Relaxed structures from a DFT study of Cl on C's site at the threading edge (a-type) dislocation in SiC (P63mc)

They can include metastable forms and reference structures, such as a clean host or a free molecule. Learned potentials proposed many of the starting structures, and made any amorphous part.

The defect in the dipole's cell (C239ClSi240, charge +1), relaxed in r2SCAN:
480
Lattice="13.9724 -16.1839 0.0157 16.7774 16.1839 -0.0009 0 0 10.0766" pbc="T T T"
Si 3.006 -3.279 0.006
Si 8.894 -3.329 0.01
Si 11.84 -3.196 0.009
Si 9.933 -0.519 0.007
Si 12.942 -0.441 0.007
Si 15.995 -0.381 0.012
Si 26.531 -0.4 0.014
Si 4.059 2.109 0.013
Si 7.649 2.103 0.024
Si 10.845 2.248 0.003
Si 9.01 4.919 0.001
Si 21.189 5.177 0.01
Si 16.816 13.04 0
Si 4.799 -0.779 0.079
Si 7.1 -0.8 0.111
Si 19.115 -0.256 0.086
C 5.95 -3.481 1.849
C 14.862 -13.965 1.899
C 13.508 -11.271 1.898
C 16.638 -11.309 1.908
C 10.445 -11.243 1.889
C 9 -8.595 1.884
C 12.041 -8.601 1.892
C 15.118 -8.587 1.9
C 18.235 -8.557 1.905
C 21.331 -8.524 1.909
C 7.479 -6.015 1.877
C 10.497 -5.96 1.888
C 13.523 -5.904 1.895
C 16.606 -5.846 1.899
C 19.754 -5.702 1.909
C 22.883 -5.711 1.906
C 8.893 -3.358 1.886
C 3.018 -3.275 1.887
C 11.837 -3.221 1.897
C 14.864 -3.168 1.899
C 17.983 -3.059 1.907
C 24.622 -3.069 1.904
C 21.364 -2.808 1.886
C 4.665 -0.691 1.926
C 7.269 -0.747 1.942
C 1.838 -0.496 1.875
C 10.01 -0.538 1.885
C 12.936 -0.453 1.89
C 15.918 -0.4 1.894
C 26.568 -0.408 1.901
C 29.607 -0.444 1.897
C 23.528 -0.31 1.904
C 18.86 -0.178 1.896
C 4.122 2.093 1.897
C 7.514 2.064 1.905
C 10.773 2.222 1.894
C 13.871 2.301 1.884
C 25.533 2.321 1.877
C 28.54 2.256 1.892
C 16.847 2.39 1.865
C 19.76 2.512 1.856
C 22.614 2.477 1.868
C 5.825 4.822 1.893
C 8.977 4.898 1.901
C 12.1 4.983 1.891
C 15.158 5.034 1.882
C 24.203 5.025 1.879
C 18.169 5.08 1.875
C 21.187 5.11 1.88
C 22.723 7.636 1.878
C 10.464 7.691 1.892
C 13.563 7.7 1.886
C 16.616 7.704 1.882
C 19.653 7.676 1.878
C 21.197 10.205 1.874
C 18.177 10.319 1.882
C 12.055 10.392 1.886
C 15.14 10.371 1.884
C 16.819 13.026 1.887
C 13.769 13.061 1.887
Si 21.682 -0.808 2.243
Si 13.235 -14.858 2.525
Si 11.936 -12.153 2.525
Si 15.03 -12.181 2.524
Si 10.506 -9.483 2.524
Si 13.568 -9.49 2.526
Si 16.672 -9.491 2.526
Si 19.789 -9.503 2.525
Si 8.997 -6.86 2.524
Si 5.944 -6.83 2.522
Si 12.023 -6.834 2.525
Si 15.084 -6.787 2.525
Si 18.202 -6.706 2.523
Si 21.317 -6.66 2.524
Si 4.444 -4.261 2.515
Si 7.446 -4.299 2.517
Si 10.407 -4.208 2.523
Si 13.393 -4.119 2.525
Si 16.481 -4.04 2.523
Si 26.143 -4.008 2.526
Si 22.943 -3.858 2.512
Si 19.688 -3.809 2.518
Si 5.962 -1.784 2.512
Si 8.705 -1.61 2.523
Si 3.187 -1.515 2.533
Si 11.543 -1.435 2.521
Si 14.512 -1.376 2.513
Si 17.59 -1.258 2.499
Si 24.951 -1.296 2.502
Si 28.031 -1.347 2.523
Si 5.745 0.952 2.467
Si 9.285 1.188 2.506
Si 2.389 1.251 2.504
Si 12.429 1.324 2.513
Si 15.46 1.387 2.507
Si 26.96 1.368 2.52
Si 18.386 1.498 2.477
Si 23.981 1.474 2.495
Si 4.22 3.912 2.5
Si 7.425 3.9 2.501
Si 10.592 4.026 2.511
Si 13.68 4.091 2.513
Si 16.7 4.149 2.507
Si 25.668 4.092 2.517
Si 19.694 4.232 2.521
Si 22.667 4.206 2.525
Si 8.927 6.733 2.514
Si 12.033 6.785 2.515
Si 15.102 6.805 2.516
Si 18.135 6.819 2.518
Si 21.182 6.826 2.522
Si 24.235 6.761 2.521
Si 19.665 9.4 2.52
Si 10.473 9.515 2.511
Si 13.588 9.482 2.515
Si 16.643 9.459 2.518
Si 15.263 12.14 2.516
Si 18.268 12.067 2.52
Si 17.075 14.8 2.514
Si 21.162 1.573 2.583
C 5.948 -1.871 4.328
C 13.279 -14.864 4.426
C 11.956 -12.161 4.421
C 15.046 -12.187 4.424
C 10.515 -9.49 4.415
C 13.576 -9.497 4.422
C 16.676 -9.498 4.428
C 19.791 -9.519 4.434
C 9 -6.87 4.406
C 5.941 -6.836 4.402
C 12.023 -6.846 4.416
C 15.081 -6.795 4.425
C 18.196 -6.731 4.432
C 21.318 -6.684 4.435
C 4.438 -4.288 4.387
C 7.448 -4.329 4.392
C 10.404 -4.236 4.406
C 13.372 -4.135 4.419
C 16.465 -4.052 4.428
C 26.15 -4.006 4.43
C 19.679 -3.883 4.437
C 22.947 -3.918 4.437
C 8.736 -1.691 4.402
C 3.23 -1.536 4.407
C 11.505 -1.463 4.415
C 14.468 -1.403 4.412
C 28.079 -1.362 4.42
C 17.532 -1.312 4.401
C 24.986 -1.312 4.404
C 5.674 1.046 4.415
C 9.255 1.183 4.423
C 2.422 1.255 4.416
C 12.375 1.312 4.419
C 15.4 1.378 4.413
C 27.004 1.365 4.42
C 24.045 1.51 4.399
C 18.304 1.578 4.391
C 21.158 1.642 4.385
C 4.221 3.921 4.411
C 7.414 3.872 4.415
C 10.576 4.013 4.415
C 13.657 4.078 4.413
C 25.69 4.094 4.413
C 16.672 4.156 4.405
C 22.685 4.217 4.403
C 19.668 4.254 4.4
C 8.921 6.715 4.418
C 12.027 6.774 4.415
C 15.092 6.802 4.41
C 18.123 6.824 4.402
C 21.179 6.827 4.4
C 24.241 6.763 4.406
C 19.661 9.393 4.398
C 10.478 9.495 4.418
C 13.59 9.48 4.413
C 16.644 9.457 4.406
C 15.28 12.134 4.409
C 18.283 12.059 4.4
C 17.123 14.783 4.41
Cl 21.457 -1.099 4.529
Si 14.896 -13.97 5.048
Si 13.524 -11.277 5.045
Si 16.643 -11.319 5.041
Si 10.463 -11.239 5.046
Si 9.002 -8.598 5.044
Si 12.044 -8.607 5.045
Si 15.117 -8.595 5.044
Si 18.228 -8.585 5.046
Si 21.33 -8.557 5.047
Si 7.475 -6.032 5.042
Si 10.491 -5.976 5.044
Si 13.51 -5.914 5.045
Si 16.591 -5.858 5.047
Si 19.728 -5.785 5.046
Si 22.903 -5.783 5.048
Si 5.946 -3.526 5.047
Si 8.883 -3.417 5.049
Si 3.044 -3.29 5.035
Si 11.806 -3.238 5.043
Si 14.825 -3.176 5.044
Si 4.784 -0.709 5.002
Si 12.873 -0.466 5.048
Si 15.834 -0.385 5.048
Si 7.499 2.017 5.038
Si 4.121 2.105 5.021
Si 10.744 2.212 5.039
Si 13.829 2.288 5.041
Si 28.584 2.255 5.049
Si 16.79 2.41 5.047
Si 19.752 2.516 5.027
Si 22.591 2.476 5.03
Si 5.823 4.803 5.031
Si 8.968 4.866 5.028
Si 12.089 4.966 5.034
Si 15.141 5.03 5.036
Si 24.208 5.033 5.044
Si 18.154 5.088 5.037
Si 21.18 5.104 5.03
Si 22.718 7.631 5.04
Si 10.467 7.661 5.033
Si 13.563 7.692 5.035
Si 16.614 7.703 5.036
Si 19.65 7.671 5.037
Si 21.194 10.192 5.039
Si 18.187 10.313 5.035
Si 12.068 10.382 5.035
Si 15.154 10.365 5.036
Si 16.854 13.016 5.036
Si 13.805 13.054 5.034
Si 21.321 -3.225 5.125
Si 17.941 -3.067 5.055
Si 24.645 -3.079 5.058
Si 7.251 -1.015 5.097
Si 9.944 -0.557 5.065
Si 1.921 -0.506 5.058
Si 26.675 -0.39 5.056
Si 29.681 -0.448 5.055
Si 18.622 -0.061 5.082
Si 23.873 -0.122 5.138
Si 25.586 2.357 5.054
C 14.878 -13.965 6.942
C 13.513 -11.266 6.934
C 16.634 -11.307 6.936
C 10.452 -11.236 6.931
C 9.008 -8.576 6.924
C 12.043 -8.591 6.931
C 15.117 -8.585 6.937
C 18.232 -8.577 6.944
C 21.332 -8.545 6.947
C 7.482 -6 6.917
C 10.491 -5.944 6.926
C 13.516 -5.895 6.934
C 16.605 -5.85 6.942
C 19.742 -5.749 6.947
C 22.879 -5.734 6.949
C 5.948 -3.502 6.908
C 3.037 -3.286 6.904
C 8.862 -3.348 6.915
C 11.804 -3.216 6.927
C 14.845 -3.163 6.934
C 17.98 -3.076 6.943
C 24.606 -3.061 6.942
C 5.126 -0.787 6.876
C 6.763 -0.808 6.891
C 2.041 -0.511 6.939
C 9.792 -0.544 6.942
C 12.852 -0.461 6.933
C 15.885 -0.407 6.928
C 26.62 -0.409 6.939
C 29.692 -0.449 6.941
C 18.925 -0.313 6.875
C 23.571 -0.317 6.916
C 4.116 2.114 6.926
C 7.583 2.093 6.936
C 10.789 2.234 6.934
C 13.867 2.298 6.931
C 25.542 2.324 6.935
C 28.56 2.256 6.937
C 16.858 2.37 6.928
C 22.644 2.548 6.897
C 19.746 2.566 6.899
C 5.832 4.799 6.933
C 8.993 4.905 6.923
C 12.107 4.989 6.926
C 15.162 5.035 6.924
C 18.161 5.109 6.916
C 24.216 5.059 6.921
C 21.186 5.164 6.901
C 10.469 7.687 6.928
C 13.566 7.707 6.925
C 16.615 7.72 6.919
C 19.648 7.702 6.912
C 22.725 7.666 6.915
C 21.195 10.217 6.912
C 18.181 10.331 6.915
C 12.054 10.4 6.928
C 15.146 10.383 6.923
C 16.848 13.029 6.918
C 13.783 13.068 6.922
C 21.299 -2.901 6.96
Si 4.574 -2.497 7.546
Si 20.105 0.885 7.547
Si 22.327 0.863 7.544
Si 16.533 -13.109 7.57
Si 13.376 -13.041 7.57
Si 12.001 -10.359 7.567
Si 15.09 -10.387 7.566
Si 18.231 -10.432 7.568
Si 8.971 -10.307 7.567
Si 7.488 -7.714 7.563
Si 10.522 -7.698 7.565
Si 13.567 -7.685 7.565
Si 16.658 -7.671 7.566
Si 19.771 -7.62 7.57
Si 5.953 -5.185 7.564
Si 8.957 -5.094 7.568
Si 11.96 -5 7.564
Si 15.013 -4.962 7.565
Si 18.118 -4.892 7.567
Si 24.493 -4.869 7.568
Si 21.303 -4.807 7.592
Si 7.334 -2.545 7.571
Si 10.235 -2.326 7.565
Si 13.24 -2.251 7.563
Si 16.303 -2.193 7.567
Si 26.271 -2.188 7.569
Si 19.466 -2.068 7.558
Si 23.089 -2.091 7.555
Si 3.76 0.34 7.568
Si 8.079 0.338 7.587
Si 0.575 0.449 7.561
Si 11.218 0.457 7.57
Si 14.269 0.522 7.57
Si 28.24 0.493 7.575
Si 17.259 0.614 7.575
Si 25.213 0.577 7.591
Si 5.843 2.927 7.57
Si 9.122 3.095 7.558
Si 12.272 3.197 7.56
Si 27.099 3.193 7.572
Si 15.312 3.262 7.565
Si 24.136 3.337 7.565
Si 18.257 3.381 7.561
Si 21.195 3.472 7.553
Si 7.389 5.774 7.554
Si 10.52 5.863 7.554
Si 13.614 5.919 7.556
Si 16.646 5.968 7.558
Si 19.662 5.986 7.559
Si 22.716 5.954 7.562
Si 21.189 8.505 7.559
Si 8.905 8.591 7.556
Si 12.023 8.597 7.555
Si 15.101 8.609 7.556
Si 18.145 8.587 7.556
Si 19.727 11.154 7.556
Si 13.639 11.285 7.554
Si 16.707 11.259 7.555
Si 18.426 13.899 7.555
Si 15.39 13.961 7.554
C 8.96 -10.308 9.448
C 7.491 -7.7 9.443
C 5.958 -5.155 9.434
C 4.517 -2.482 9.428
C 7.392 -2.501 9.438
C 3.567 0.37 9.435
C 8.274 0.38 9.443
C 17.424 0.61 9.439
C 22.046 0.844 9.437
C 20.402 0.862 9.432
C 15.358 3.275 9.444
C 24.106 3.324 9.435
C 18.301 3.377 9.428
C 21.205 3.511 9.419
C 16.66 5.972 9.443
C 19.668 6 9.437
C 22.722 5.967 9.439
C 21.194 8.517 9.44
C 15.099 8.617 9.448
C 18.141 8.594 9.443
C 19.713 11.16 9.445
C 13.619 11.296 9.45
C 16.688 11.27 9.448
C 18.373 13.912 9.446
C 15.337 13.97 9.449
C 14.443 -15.722 9.459
C 16.502 -13.098 9.472
C 13.335 -13.033 9.463
C 11.987 -10.354 9.457
C 15.079 -10.378 9.466
C 18.232 -10.427 9.474
C 10.524 -7.692 9.453
C 13.57 -7.675 9.461
C 16.664 -7.661 9.467
C 19.773 -7.594 9.475
C 22.875 -7.571 9.475
C 8.975 -5.076 9.45
C 11.979 -4.983 9.459
C 15.034 -4.947 9.462
C 18.137 -4.872 9.468
C 24.476 -4.851 9.467
C 21.306 -4.765 9.485
C 10.288 -2.301 9.454
C 13.297 -2.234 9.46
C 16.368 -2.18 9.465
C 26.215 -2.179 9.467
C 19.552 -2.058 9.471
C 23.03 -2.074 9.453
C 11.329 0.481 9.45
C 14.371 0.536 9.455
C 28.143 0.496 9.463
C 25.061 0.563 9.466
C 5.847 2.891 9.468
C 9.156 3.116 9.465
C 12.314 3.215 9.456
C 27.057 3.195 9.453
C 7.39 5.785 9.461
C 10.53 5.881 9.458
C 13.628 5.932 9.45
C 12.02 8.61 9.452
Si 14.831 -13.958 10.087
Si 13.494 -11.258 10.085
Si 16.618 -11.301 10.088
Si 10.432 -11.226 10.083
Si 8.999 -8.57 10.082
Si 12.038 -8.583 10.083
Si 15.112 -8.577 10.084
Si 18.231 -8.569 10.084
Si 21.331 -8.535 10.087
Si 7.481 -5.979 10.082
Si 10.499 -5.935 10.083
Si 13.525 -5.883 10.082
Si 16.612 -5.837 10.081
Si 19.739 -5.737 10.088
Si 22.881 -5.727 10.085
Si 5.948 -3.439 10.064
Si 14.881 -3.144 10.084
Si 18.014 -3.049 10.082
Si 24.581 -3.048 10.077
Si 21.295 -2.886 10.055
Si 1.911 -0.499 10.069
Si 29.612 -0.439 10.088
Si 23.385 -0.282 10.078
Si 13.926 2.313 10.076
Si 25.488 2.339 10.08
Si 28.512 2.265 10.085
Si 16.925 2.38 10.068
Si 19.821 2.546 10.073
Si 22.575 2.53 10.081
Si 5.832 4.799 10.071
Si 12.129 5.001 10.075
Si 15.186 5.044 10.074
Si 18.19 5.106 10.077
Si 24.193 5.055 10.08
Si 10.476 7.696 10.072
Si 13.574 7.713 10.073
Si 16.623 7.721 10.076
Si 19.654 7.712 10.079
Si 22.728 7.675 10.08
Si 21.2 10.237 10.078
Si 18.174 10.334 10.077
Si 12.05 10.406 10.069
Si 15.14 10.387 10.073
Si 13.756 13.076 10.072

The defect in the dipole's cell (C239ClSi240, charge +1), relaxed in r2SCAN:
480
Lattice="13.9724 -16.1839 0.0157 16.7774 16.1839 -0.0009 0 0 10.0766" pbc="T T T"
Si 3.01 -3.275 0.005
Si 8.898 -3.332 0.008
Si 11.844 -3.2 0.008
Si 9.934 -0.521 0.006
Si 15.991 -0.388 0.009
Si 23.396 -0.308 0.024
Si 4.056 2.113 0.01
Si 7.644 2.104 0.022
Si 9.005 4.922 0.001
Si 18.178 5.12 0.008
Si 21.188 5.186 0.01
Si 16.818 13.042 0
Si 4.804 -0.775 0.076
Si 7.106 -0.802 0.11
Si 19.108 -0.271 0.091
C 5.955 -3.48 1.848
C 14.858 -13.965 1.898
C 10.434 -11.255 1.889
C 13.503 -11.275 1.896
C 16.635 -11.306 1.907
C 8.995 -8.607 1.883
C 12.038 -8.608 1.892
C 15.118 -8.586 1.899
C 18.237 -8.55 1.905
C 21.332 -8.521 1.908
C 7.481 -6.019 1.876
C 10.498 -5.969 1.887
C 13.525 -5.907 1.894
C 16.613 -5.839 1.897
C 19.762 -5.692 1.91
C 22.894 -5.723 1.904
C 8.9 -3.367 1.884
C 3.024 -3.273 1.887
C 11.841 -3.227 1.896
C 14.869 -3.167 1.898
C 24.637 -3.078 1.905
C 17.995 -3.042 1.905
C 21.382 -2.844 1.892
C 7.284 -0.758 1.937
C 4.674 -0.686 1.925
C 1.844 -0.495 1.873
C 10.016 -0.543 1.885
C 12.939 -0.455 1.889
C 15.92 -0.397 1.891
C 26.582 -0.416 1.896
C 29.614 -0.446 1.895
C 23.564 -0.326 1.893
C 18.846 -0.129 1.912
C 4.116 2.098 1.896
C 7.504 2.062 1.904
C 10.766 2.219 1.893
C 28.531 2.25 1.89
C 13.863 2.299 1.884
C 25.514 2.304 1.883
C 16.83 2.403 1.874
C 22.569 2.426 1.858
C 19.753 2.511 1.856
C 5.822 4.826 1.893
C 8.974 4.897 1.901
C 12.097 4.979 1.892
C 15.153 5.036 1.885
C 24.186 5 1.882
C 18.169 5.078 1.883
C 21.184 5.109 1.883
C 22.722 7.632 1.878
C 10.467 7.685 1.892
C 13.564 7.697 1.887
C 16.617 7.703 1.884
C 19.655 7.675 1.88
C 21.201 10.204 1.874
C 18.181 10.319 1.883
C 12.062 10.386 1.887
C 15.144 10.368 1.885
C 16.826 13.025 1.886
C 13.778 13.057 1.887
Si 21.105 1.282 2.099
Si 13.23 -14.862 2.524
Si 11.933 -12.163 2.523
Si 15.029 -12.181 2.522
Si 10.504 -9.495 2.523
Si 13.57 -9.493 2.525
Si 16.676 -9.485 2.525
Si 19.791 -9.495 2.525
Si 8.998 -6.868 2.522
Si 5.947 -6.829 2.521
Si 12.027 -6.84 2.524
Si 15.093 -6.784 2.524
Si 18.217 -6.692 2.526
Si 21.325 -6.652 2.529
Si 4.449 -4.258 2.514
Si 7.451 -4.301 2.515
Si 10.413 -4.216 2.522
Si 13.399 -4.123 2.524
Si 16.495 -4.034 2.524
Si 26.15 -4.013 2.532
Si 22.965 -3.884 2.541
Si 19.718 -3.792 2.538
Si 5.971 -1.779 2.51
Si 8.715 -1.62 2.521
Si 3.193 -1.51 2.532
Si 11.547 -1.44 2.52
Si 14.515 -1.381 2.514
Si 28.038 -1.352 2.528
Si 17.592 -1.257 2.51
Si 24.978 -1.311 2.529
Si 5.725 0.968 2.469
Si 9.275 1.181 2.505
Si 2.384 1.254 2.504
Si 12.419 1.32 2.512
Si 26.953 1.35 2.52
Si 15.445 1.382 2.506
Si 23.965 1.436 2.5
Si 18.358 1.524 2.481
Si 4.217 3.918 2.5
Si 7.419 3.902 2.5
Si 10.585 4.024 2.51
Si 13.671 4.09 2.514
Si 25.662 4.068 2.516
Si 16.686 4.156 2.51
Si 19.698 4.231 2.502
Si 22.645 4.167 2.499
Si 8.925 6.736 2.515
Si 24.231 6.747 2.517
Si 12.03 6.784 2.517
Si 15.097 6.808 2.518
Si 18.134 6.826 2.517
Si 21.183 6.831 2.522
Si 19.667 9.405 2.52
Si 10.476 9.51 2.516
Si 13.589 9.482 2.517
Si 16.644 9.462 2.519
Si 15.267 12.14 2.518
Si 18.272 12.071 2.521
Si 17.079 14.801 2.515
Si 21.895 -1.05 2.595
C 5.952 -1.869 4.327
C 13.273 -14.868 4.424
C 11.95 -12.172 4.419
C 15.044 -12.186 4.423
C 10.508 -9.506 4.415
C 13.576 -9.501 4.42
C 16.681 -9.489 4.427
C 19.793 -9.511 4.434
C 8.999 -6.879 4.405
C 12.025 -6.854 4.415
C 5.943 -6.839 4.401
C 15.087 -6.793 4.424
C 18.217 -6.702 4.433
C 21.326 -6.67 4.436
C 4.443 -4.287 4.387
C 7.451 -4.332 4.391
C 10.408 -4.243 4.405
C 13.377 -4.139 4.418
C 16.476 -4.047 4.429
C 26.172 -4.017 4.432
C 22.982 -3.941 4.449
C 19.726 -3.797 4.441
C 8.741 -1.698 4.4
C 3.235 -1.533 4.406
C 11.506 -1.469 4.414
C 14.463 -1.406 4.411
C 28.081 -1.363 4.423
C 17.494 -1.311 4.402
C 25.01 -1.307 4.423
C 21.946 -1.213 4.393
C 5.666 1.051 4.415
C 9.25 1.179 4.422
C 2.418 1.256 4.415
C 12.369 1.308 4.418
C 26.994 1.339 4.415
C 15.391 1.368 4.413
C 23.984 1.422 4.405
C 18.313 1.557 4.409
C 4.219 3.926 4.41
C 7.41 3.874 4.415
C 10.573 4.011 4.415
C 13.655 4.074 4.414
C 16.672 4.149 4.411
C 25.671 4.057 4.414
C 22.661 4.209 4.393
C 19.672 4.274 4.393
C 8.921 6.719 4.418
C 12.029 6.769 4.416
C 15.095 6.798 4.412
C 18.124 6.832 4.402
C 21.179 6.827 4.4
C 24.235 6.753 4.404
C 19.665 9.394 4.398
C 10.486 9.487 4.42
C 13.598 9.474 4.414
C 16.649 9.457 4.407
C 15.291 12.131 4.409
C 18.29 12.06 4.4
C 17.127 14.784 4.41
Cl 21.109 1.42 4.487
Si 14.889 -13.971 5.046
Si 10.456 -11.261 5.045
Si 13.52 -11.282 5.043
Si 16.642 -11.311 5.039
Si 9.006 -8.605 5.043
Si 12.045 -8.616 5.043
Si 15.121 -8.594 5.043
Si 18.238 -8.563 5.044
Si 21.331 -8.537 5.046
Si 7.479 -6.033 5.042
Si 10.495 -5.983 5.043
Si 13.516 -5.919 5.043
Si 16.605 -5.852 5.045
Si 22.911 -5.757 5.048
Si 19.762 -5.714 5.041
Si 5.951 -3.524 5.046
Si 8.889 -3.421 5.048
Si 3.049 -3.286 5.034
Si 11.811 -3.244 5.042
Si 14.836 -3.182 5.042
Si 17.976 -3.068 5.046
Si 24.655 -3.084 5.046
Si 21.439 -2.887 5.042
Si 4.787 -0.705 5.001
Si 12.872 -0.472 5.047
Si 15.837 -0.402 5.048
Si 23.523 -0.374 5.03
Si 26.625 -0.433 5.047
Si 7.494 2.021 5.038
Si 4.115 2.112 5.022
Si 10.736 2.212 5.038
Si 28.571 2.239 5.046
Si 13.817 2.285 5.042
Si 25.565 2.286 5.046
Si 5.821 4.813 5.03
Si 8.963 4.873 5.027
Si 12.082 4.966 5.034
Si 15.131 5.029 5.04
Si 24.226 5.035 5.043
Si 18.124 5.116 5.042
Si 21.18 5.124 5.046
Si 22.721 7.635 5.042
Si 10.468 7.666 5.033
Si 13.56 7.691 5.037
Si 16.607 7.711 5.039
Si 19.65 7.681 5.04
Si 21.198 10.196 5.04
Si 18.189 10.318 5.036
Si 12.071 10.379 5.036
Si 15.154 10.366 5.037
Si 16.857 13.018 5.035
Si 13.81 13.051 5.033
Si 7.257 -1.014 5.094
Si 9.945 -0.561 5.064
Si 1.921 -0.505 5.056
Si 29.672 -0.457 5.053
Si 18.686 -0.148 5.056
Si 16.76 2.393 5.055
Si 22.823 2.582 5.127
Si 19.517 2.668 5.148
C 14.875 -13.966 6.94
C 13.509 -11.27 6.933
C 16.632 -11.303 6.935
C 10.444 -11.249 6.93
C 9.005 -8.583 6.923
C 12.041 -8.598 6.93
C 15.117 -8.584 6.936
C 18.236 -8.566 6.943
C 21.333 -8.536 6.945
C 7.484 -6.002 6.916
C 10.492 -5.949 6.924
C 13.518 -5.898 6.933
C 16.611 -5.843 6.942
C 19.753 -5.725 6.943
C 5.952 -3.501 6.906
C 8.866 -3.352 6.913
C 3.042 -3.284 6.903
C 11.808 -3.22 6.925
C 14.852 -3.163 6.932
C 17.995 -3.063 6.942
C 24.609 -3.062 6.944
C 5.13 -0.785 6.875
C 6.766 -0.808 6.888
C 2.042 -0.51 6.938
C 9.794 -0.547 6.94
C 12.852 -0.464 6.932
C 29.692 -0.452 6.94
C 15.886 -0.408 6.927
C 26.618 -0.42 6.935
C 18.929 -0.304 6.88
C 23.569 -0.335 6.915
C 4.112 2.117 6.925
C 7.58 2.094 6.935
C 10.785 2.233 6.934
C 28.553 2.246 6.934
C 13.862 2.296 6.931
C 25.528 2.301 6.93
C 16.853 2.37 6.934
C 22.633 2.542 6.925
C 19.736 2.579 6.943
C 5.831 4.805 6.931
C 8.99 4.908 6.923
C 12.104 4.988 6.927
C 15.159 5.034 6.927
C 24.209 5.05 6.92
C 18.157 5.114 6.92
C 21.183 5.17 6.906
C 10.469 7.689 6.929
C 13.567 7.705 6.927
C 16.615 7.723 6.921
C 19.648 7.705 6.914
C 22.725 7.665 6.916
C 21.197 10.218 6.912
C 18.185 10.332 6.916
C 12.058 10.398 6.929
C 15.15 10.382 6.924
C 16.853 13.029 6.918
C 13.788 13.064 6.923
C 22.884 -5.728 6.951
C 21.32 -2.857 6.954
Si 4.578 -2.494 7.545
Si 16.53 -13.106 7.568
Si 13.369 -13.047 7.567
Si 11.998 -10.368 7.565
Si 15.088 -10.386 7.564
Si 18.231 -10.422 7.566
Si 8.974 -10.313 7.567
Si 7.492 -7.713 7.564
Si 10.524 -7.703 7.564
Si 13.569 -7.689 7.564
Si 16.662 -7.665 7.565
Si 19.777 -7.597 7.565
Si 22.876 -7.577 7.57
Si 5.957 -5.183 7.563
Si 8.961 -5.096 7.567
Si 11.964 -5.004 7.562
Si 15.019 -4.964 7.563
Si 18.131 -4.881 7.563
Si 24.493 -4.863 7.567
Si 21.315 -4.76 7.566
Si 7.339 -2.544 7.568
Si 10.239 -2.329 7.564
Si 13.246 -2.255 7.561
Si 16.317 -2.2 7.563
Si 26.266 -2.195 7.566
Si 19.511 -2.075 7.555
Si 23.084 -2.086 7.569
Si 3.76 0.343 7.566
Si 8.079 0.34 7.586
Si 0.571 0.447 7.559
Si 11.217 0.456 7.569
Si 14.269 0.516 7.569
Si 25.18 0.53 7.565
Si 28.226 0.478 7.569
Si 17.262 0.602 7.573
Si 22.337 0.82 7.558
Si 20.104 0.873 7.575
Si 5.84 2.934 7.569
Si 9.117 3.099 7.557
Si 12.263 3.198 7.561
Si 27.091 3.173 7.567
Si 15.297 3.262 7.569
Si 24.159 3.328 7.581
Si 18.221 3.397 7.59
Si 21.197 3.491 7.57
Si 7.386 5.785 7.553
Si 10.514 5.869 7.554
Si 13.606 5.922 7.558
Si 16.633 5.977 7.563
Si 19.656 5.997 7.566
Si 22.721 5.959 7.566
Si 21.19 8.511 7.561
Si 12.019 8.601 7.555
Si 15.096 8.614 7.558
Si 18.142 8.593 7.558
Si 19.729 11.158 7.556
Si 13.638 11.285 7.554
Si 16.706 11.262 7.555
Si 18.427 13.901 7.555
Si 15.389 13.958 7.553
C 8.955 -10.314 9.448
C 7.492 -7.703 9.443
C 5.961 -5.155 9.434
C 8.977 -5.08 9.449
C 4.521 -2.481 9.427
C 7.396 -2.504 9.435
C 3.57 0.371 9.434
C 8.277 0.38 9.442
C 11.33 0.479 9.449
C 17.423 0.611 9.444
C 22.051 0.84 9.447
C 15.35 3.274 9.448
C 24.11 3.321 9.44
C 18.28 3.388 9.441
C 21.202 3.515 9.424
C 16.654 5.975 9.447
C 19.664 6.002 9.442
C 22.721 5.965 9.441
C 21.195 8.516 9.441
C 15.098 8.617 9.45
C 18.141 8.595 9.445
C 19.716 11.161 9.445
C 16.691 11.27 9.449
C 18.377 13.912 9.445
C 15.341 13.968 9.448
C 14.444 -15.723 9.458
C 16.499 -13.096 9.471
C 13.329 -13.037 9.461
C 11.981 -10.361 9.456
C 15.075 -10.378 9.465
C 18.23 -10.421 9.473
C 10.522 -7.697 9.452
C 13.568 -7.678 9.46
C 16.665 -7.657 9.466
C 19.776 -7.584 9.473
C 22.877 -7.569 9.474
C 11.98 -4.987 9.457
C 15.036 -4.948 9.461
C 18.142 -4.865 9.467
C 24.482 -4.854 9.468
C 21.314 -4.753 9.474
C 10.291 -2.304 9.453
C 13.298 -2.236 9.458
C 16.369 -2.178 9.463
C 26.221 -2.185 9.466
C 23.041 -2.08 9.471
C 19.557 -2.047 9.482
C 14.37 0.535 9.454
C 28.143 0.49 9.459
C 25.056 0.553 9.455
C 20.402 0.872 9.463
C 5.844 2.893 9.466
C 9.152 3.116 9.465
C 12.309 3.214 9.456
C 27.048 3.183 9.451
C 7.388 5.789 9.46
C 10.528 5.881 9.458
C 13.625 5.93 9.452
C 12.021 8.608 9.453
C 13.622 11.293 9.45
Si 14.828 -13.96 10.085
Si 13.492 -11.263 10.083
Si 16.618 -11.297 10.086
Si 10.429 -11.239 10.082
Si 9 -8.574 10.082
Si 12.038 -8.589 10.082
Si 15.115 -8.576 10.082
Si 18.236 -8.559 10.084
Si 21.332 -8.526 10.087
Si 7.484 -5.979 10.081
Si 10.501 -5.94 10.082
Si 13.529 -5.885 10.081
Si 16.62 -5.832 10.08
Si 19.754 -5.722 10.087
Si 22.883 -5.721 10.083
Si 5.952 -3.437 10.063
Si 14.885 -3.146 10.083
Si 24.589 -3.054 10.087
Si 18.023 -3.046 10.084
Si 21.32 -2.886 10.079
Si 1.912 -0.497 10.068
Si 12.941 -0.445 10.082
Si 26.528 -0.409 10.087
Si 29.612 -0.442 10.086
Si 10.837 2.247 10.079
Si 13.914 2.31 10.076
Si 25.488 2.309 10.08
Si 28.508 2.254 10.082
Si 16.906 2.375 10.076
Si 22.586 2.527 10.061
Si 19.799 2.567 10.057
Si 5.831 4.806 10.07
Si 12.121 5.001 10.076
Si 15.176 5.046 10.077
Si 24.195 5.051 10.083
Si 10.473 7.699 10.073
Si 13.569 7.715 10.075
Si 16.618 7.728 10.078
Si 19.653 7.719 10.08
Si 22.729 7.678 10.08
Si 21.202 10.24 10.078
Si 18.174 10.339 10.078
Si 12.05 10.407 10.071
Si 15.139 10.39 10.075
Si 13.757 13.075 10.074
